| Compound | System | Functional | Remark | Bond length averaged over the stretching bonds [Å] |
|---|---|---|---|---|
| hydroxyl-bearing (111) face of In₂O₃ (bixbyite structure) with 3.4 OH per nm² in bridging sites | band of the O-H stretch of weakly hydrogen-bonded OH bonded to three In (one mode per cell) at the reacting site after the step O-H* + HfCl4 → O-HfCl3* + HCl, A_cell = 1.8 nm² | rev-vdW-DF2 | the product may have lower forms | 0.983 |